Formula & Space group & System & Theory & Band gap of the bands used, in HSE06 with spin-orbit coupling [eV] \\
\hline
AgScSe2 & Fd-3m & temperature: 300, bands: hse06, carriers: holes, doping: 19 & r²SCAN's bands fitted to HSE06's (with spin-orbit coupling) & 1.88 \\